Within r2SCAN+rVV10, the band of the rock of CH3 bonded to three Ru (the higher in wavenumber of 2 such; one mode per cell) at the reacting site before the step Me* + H* → CH4 (earlier: CH4 dissociates at a bond to H) on clean Ru(0001) (supercell cross-section 1.0 nm²) (remark: not checked against measurements) is found to have an infrared intensity per cell for polarization perpendicular to the surface of 0.0 km/mol. Within LAK on r2SCAN geometries, an O atom (bonded to 2 Ga and 1 Zn at 1.84 to 2.01 Å) in amorphous InGaZnO_x (In/Ga/Zn molar ratio 1/1/2) (pristine structure from quench run 7) (remark: such values missed their lab check; a learned potential made the glass) is found to have a ¹⁷O quadrupolar coupling constant C_Q of 4.99 MHz. the pre-reaction complex of the gas-phase ligand exchange Ti(C2H5)F3 + Zn(C2H5)2 → Ti(C2H5)2F2 + Zn(C2H5)F (total electron spin 0) was studied in r2SCAN-D4//ωB97X-D3(BJ) (remark: not checked against measurements), where its ΔH_298 with respect to the isolated reactants equals -19.2 kJ mol⁻¹. Within r2SCAN-D4//ωB97X-D3(BJ), the gas-phase abstraction SiH(N(CH3)2)3 + F → Si(N(CH3)2)3 + HF is found to have an enthalpy of reaction at 298 K of -182.5 kJ mol⁻¹. S_O-V_O in m-hafnium dioxide (first O site 3-coordinate by Hf, mean 2.08 Å, second O site 3-coordinate by Hf, mean 2.08 Å, spin-only moments 1 μB (charge +1) and 0 μB (charge 0), charge 0 in a higher-lying local minimum) was studied in HISS (remark: the host also self-traps holes; such values missed their lab check), where its emission linewidth at 0 K for hole capture by the 0 charge state equals 0.47 eV. Sb_S in ordered ZnSe0.25S0.75 (P-43m, No. 215) (ordered alloy) was studied in DFT-r2SCAN (remark: the spin is unsure; this charge state isn't settled), where its on-site magnetic moment of Sb in the +2 charge state, integrated over the PAW sphere equals 0.27 Bohr magnetons and its on-site magnetic moment of Sb in the +1 charge state, integrated over the PAW sphere equals 0.51 Bohr magnetons. F_O-Zr_La in hexagonal lanthanum(III) oxide (charge +1, spin 1/2, on the O site with 6 La at a mean 2.73 Å, about C1 symmetry, nucleus: O with 1 Zr at 2.14 Å and 3 La at 2.31 to 2.37 Å, 2.14 Å from the atom with the most spin) was studied in DFT-HSE06, where its isotropic hyperfine parameter a for ¹⁷O equals -6.70 MHz, its anisotropic part b of the ¹⁷O hyperfine interaction (A∥ = a_iso + 2b) equals -6.21 MHz, its N↑ − N↓ in the atom's Voronoi cell equals 0.074 electrons, its l = 0 projected spin population in the atom's PAW sphere equals 0.001 electrons and its p-projected spin magnetization within the atom's PAW sphere equals 0.026 electrons. Within DFT-r2SCAN, a Ga atom (with a share of the trapped electrons; neighbours O at 1.86, 1.87 and 1.88 Å; nearest metal Ga at 2.51 Å; 1.58 Å from the defect) at an O vacancy (charge 0; the missing O was bonded to 2 Ga and 1 Zn; nearest metals Ga at 1.6 Å, Ga at 1.8 Å, Zn at 2.5 Å, Zn at 3.0 Å and Zn at 3.4 Å) in amorphous Ga-Zn oxide (Ga:Zn = 1:5) (remark: a learned potential made the glass) is found to have an increase in s-electron count within the atomic sphere relative to the same atom without the defect of 0.06. cation-codoped polar orthorhombic ZrO2 containing Ca (6.25% of cation sites) and Nb (12.5% of cation sites) (stress-free, one Zr26Nb4Ca2O64 SQS, monodomain, 1 = long axis, 3 = polarization direction with fluorite as the nonpolar reference) was studied in DFT-HSE06 (remark: not checked against measurements), where its piezoelectric tensor component d33 equals -0.8 pm/V, its piezoelectric tensor component d31 equals -8.0 pm/V, its piezoelectric tensor component d32 equals -2.8 pm/V, its piezoelectric tensor component d15 equals -4.6 pm/V, its piezoelectric tensor component d24 equals 11.4 pm/V and its clamped-film piezoelectric coefficient d33,f along c equals -3.49 pm/V. Within rev-vdW-DF2, the reaction Al(CH3)F* → Al(CH3)* + F* on Al-terminated D023-ZrAl3(110) is found to have an Al-F bond length in the transition state (breaking bond) of 3.37 angstrom, a magnitude of the TS imaginary frequency with the slab atoms held fixed of 73 cm⁻¹, a Bader charge on the adsorbate in the transition state (net) of -0.96 e and a ZPE correction to the forward barrier of -0.02 eV. Within rev-vdW-DF2, Co/Si-terminated CoSi2(110) with adsorbed CH3N(CH3)CH2CH2NCH2 is found to have a nearest surface Si distance from adsorbate C of 1.93 angstrom, a nearest surface Si distance from adsorbate N of 1.74 angstrom, a longest intra-adsorbate C-N bond length of 1.49 angstrom and an adsorbate C–C bond length of 1.52 angstrom. Within LAK on r2SCAN geometries, an In atom (bonded to 6 O at 2.12 to 2.31 Å) in amorphous In-Ga oxide (In:Ga = 1:2) (defect-free, quenched sample 3) (remark: such values missed their lab check, which had only other elements; a learned potential made the glass) is found to have a ¹¹⁵In quadrupolar coupling constant C_Q of 234 MHz. Be on Ga's site next to Cl on O's site in β-Ga2O3 (C2/m) (charge +2, at a 4-fold site of Ga and a 3-fold site of O, C1 symmetry, local vibrational mode: the 2nd highest of 2) was studied in PBEsol at r2SCAN's lattice (remark: its lab check passed, but had no case like this; the ground state's spin is unsure; may lie within the host's longitudinal optical band), where its harmonic frequency ω equals 839 cm⁻¹. Within G0W0@ωB97X-D3(BJ)//ωB97X-D3(BJ), gaseous Ta(NtBu)F (name: (tert-butylimido)fluorotantalum) (remark: not checked against measurements; spin-contaminated) is found to have a BE of occupied level 13 (levels counted from the highest, degeneracies grouped) of 17.8 eV, a BE of occupied level 14 (levels counted from the highest, degeneracies grouped) of 22.4 eV, a BE of occupied level 15 (levels counted from the highest, degeneracies grouped) of 22.9 eV, a BE of occupied level 16 (levels counted from the highest, degeneracies grouped) of 26.7 eV and a BE of occupied level 17 (levels counted from the highest, degeneracies grouped) of 35.5 eV. InAlP2 in the P-4m2 structure with 3.12% substitution of In by Mg (3.4×10²⁰ cm⁻³) (periodically doped ordered alloy, neutral impurities, r2SCAN cell parameters from before doping, excluding SOC) was studied in DFT-r2SCAN (remark: not checked against measurements), where its depth of the Fermi level below the VBM equals 0.140 eV and its conduction band minimum relative to the Fermi level equals 2.062 eV. Within ωB97M(2) with measured sublimation enthalpies and rev-vdW-DF2's formation energy of the solid, the reaction 2 Ru(Me-amd)2(CO)2(g) + 3 SiH4(g) → Ru2Si3(s) + 4 CH3NCCH2(g) + 4 HCN(g) + 4 CO(g) + 12 H2(g) (Me-amd: N,N'-dimethylacetamidinate) (remark: the same calculation in ωB97M-V missed its lab check) is found to have a 298 K reaction enthalpy of 11.51 eV. Sc_Al-N_i in wurtzite aluminium nitride (P6_3mc, No. 186) (most stable geometry for each charge state) was studied in DD-r2SCAN (remark: not checked against measurements), where its relaxation volume ΔV_rel of the +1 charge state, Fermi energy at the valence band edge equals 17.6 Å^3, its trace of the relaxation volume tensor for q = +1, E_F at the CBM equals 24.6 Å^3, its change in formation energy per unit tensile biaxial strain in the (001) plane for charge state +1 with the Fermi level at the valence band maximum equals -410 meV/%, its dE_f/dε for uniaxial stress ∥ [100] (ε > 0 in tension, q = +1, E_F = E_VBM, min. over orientations) equals -182 meV/% and its formation energy change per unit tensile strain under [100] uniaxial stress, highest value over orientations, q = +1, E_F at the valence band maximum equals -74 meV/%. The band of the Al-O stretch of OH bonded to Al (mixed with the bend of OH bonded to Al; the 2nd highest in wavenumber of 3 such; one mode per cell) on amorphous Al2O3 surface with 7.2 OH groups per nm² (supercell cross-section 1.1 nm²) was studied in DFT-PBEsol (remark: one small patch, and a learned potential made the glass), where its avg. bond length (stretching bonds) equals 1.747 angstrom. An ordered monolayer of the thiol C6H5F9S (R-SH → RS* + ½ H2, R = 1H,1H,2H,2H-perfluorohexyl) on bare (110)-oriented NiAl surface was studied in r2SCAN+rVV10 on rev-vdW-DF2 geometries (remark: not checked against measurements; a small difference, which magnifies errors), where its ΔE per added molecule (2.47 → 2.89 molecules/nm², ΔE < 0 favorable) equals -2.2 eV and its ΔE per added molecule (2.89 → 3.46 molecules/nm², ΔE < 0 favorable) equals -1.9 eV. Within r2SCAN on HSE06 geometries, Li on Mg's site next to Sc on Mg's site in MgO (Fm-3m) (charge +1, spin 1/2, about Cs symmetry, nucleus: Sc with 6 O at 2.06 to 2.13 Å, part of the defect, 3.6 Å from the atom with the most spin) (remark: HSE06, which gave the structure, may spread the hole too far) is found to have a N↑ − N↓ in the atom's Voronoi cell of -0.001 electrons. the reaction HfH(cyclo[CCHCHCHCH])* → HfH* + cyclo[CCHCHCHCH]* on Hf/N-terminated HfN(100) was studied in rev-vdW-DF2 (remark: this method missed its lab check; DFT didn't follow the whole path), where its E_a from the adsorbed reactant equals 2.23 eV. Au_Si in 4H-carborundum (4H polytype, charge +1, spin 1, on the hexagonal site of Si, about Cs symmetry, nucleus: Si with 4 C at 1.86 to 1.89 Å, 3.78 Å from the atom with the most spin, mean of 2 alike) was studied in DD-PBE0 on HSE06 geometries (remark: the ground state is unsure), where its N↑ − N↓ in the atom's Voronoi cell equals 0.012 electrons. An In atom (bonded to 6 O; to 5 O without the defect; 2.54 Å from the defect) at an O vacancy (charge +2; the missing O was bonded to 2 In and 1 Ga; nearest metals Ga at 2.3 Å, In at 2.5 Å, In at 2.6 Å, Zn at 2.9 Å and In at 3.1 Å) in amorphous InGaZnO_x (In/Ga/Zn molar ratio 3/2/1) was studied in LAK on r2SCAN geometries (remark: such values missed their lab check, which had only other elements; a learned potential made the glass), where its ¹¹⁵In quadrupolar coupling constant C_Q equals 285 MHz. Within PBEsol on rescaled r2SCAN geometries, interstitial O paired with F sitting off-centre in the Al vacancy in aluminium (Fm-3m, No. 225) (supercell: 108 sites, separation: 2.67 Å, shared host neighbors: none, Al neighbors: 3 for F, 3 for O) (remark: not checked against measurements; may include binding to the vacancy beside F; the interaction reaches far, so further shells and periodic images may matter) is found to have a binding energy E_b (positive values indicate an attractive interaction) of 0.189 eV. Within r2SCAN+rVV10, a gain peak (mostly the umbrella of CH3 bonded to C) in the infrared difference spectrum (after less before, reacting groups only, field normal to the surface, 20 cm-1 line width) of the step N-H* + Hf(NEtMe)4 → N-Hf(NEtMe)3* + HNEtMe on (NH2 + H)/Si(100)-(2×1) with one pair on every dimer and all pairs oriented alike along the row (supercell cross-section 1.2 nm²) (remark: not checked against measurements; the product may have lower forms) is found to have an increase in infrared intensity per cell (equivalent single line of the same height) of 11 km/mol. Within DFT-PBEsol, the band of the antisymmetric N-H stretch of weakly hydrogen-bonded NH2 bonded to Si (one mode per cell) at the reacting site after the step N-HfCl3* + N2H4 → N-HfCl2(NHNH2)* + HCl (earlier: HfCl4 binds at N-H and loses Cl as HCl) on NH2/NH-terminated β-Si3N4(0001) (6.0 NH2 nm⁻², 6.0 NH nm⁻²) (supercell cross-section 1.5 nm²) (remark: the product may have lower forms) is found to have an avg. bond length (stretching bonds) of 1.022 angstrom. Within DFT-r2SCAN, an O atom (neighbours Ga at 1.81 Å (which has 4 O), Zn at 1.86 Å (4 O), Zn at 1.93 Å (4 O)) in amorphous InGaZnO_x (In/Ga/Zn molar ratio 1/1/4) (pristine structure from quench run 6) (remark: not checked against measurements; a learned potential made the glass) is found to have an O 1s BE shift (initial state only) vs. mean O BE of the defect-free film of -0.05 eV. Within HISS, V_La in rhombohedral lanthanum aluminum oxide (R-3c, No. 167) (net spin moment: 5 μB for charge +2, 4 μB for charge +1) (remark: from an extrapolated curve; such values missed their lab check) is found to have an E(q = +2, R_eq of q = +1) − E(q = +2, R_eq of q = +2) of 1.31 eV and a Huang–Rhys factor for lattice relaxation after the charge-state change +1 → +2, evaluated in charge state +2 of 40. Ir_Ga in hexagonal gallium mononitride (charge +1, spin 1/2, about Cs symmetry, nucleus: Ir with 4 N at 1.97 to 2.00 Å, part of the defect and with the most spin) was studied in DFT-HSE06 (remark: transition-metal guests' couplings missed their lab check; much of the isotropic part may be the PAW potential's error; the PAW potential made test molecules' isotropic parts too large; the orbital term is left out, and may be large; the isotropic part lacks core polarization; in a test radical the isotropic part was over 25% off the all-electron value), where its principal ¹⁹³Ir hyperfine coupling constant (smallest in magnitude) equals -19.7 MHz, its principal ¹⁹³Ir hyperfine coupling constant (second largest in magnitude) equals -71.1 MHz and its largest-magnitude principal component of the Ir-193 HFC tensor equals -116 MHz. Within optB88-vdW//rev-vdW-DF2, CH3NC(CH3)NCH2* → CH3NC(CH2)NCH2* + H* on η2-CuAl(001) (Al/Cu-terminated, axis convention b < c < a) (remark: the same calculation in rev-vdW-DF2 missed its lab check) is found to have an E_a from the adsorbed reactant of 1.51 eV and a transition-state energy referenced to the vapour-phase reactant of -2.27 eV. Within DFT-HSE06, Ca+W co-substituted ZrO2 with the tetragonal P42/nmc structure (cation-site fractions: 3.12% Ca, 3.12% W) (fully relaxed, single Zr30CaWO64 SQS) (remark: not checked against measurements) is found to have a calculated electronic band gap (counting any defect levels) of 4.68 eV. Within DFT-r2SCAN, BP (F-43m) with Be on 3.12% of the B sites (1.3×10²¹ cm⁻³) (periodic array of neutral dopants, at the undoped r2SCAN lattice, no spin-orbit coupling) (remark: not checked against measurements) is found to have a number of free holes contributed by each dopant atom of 1.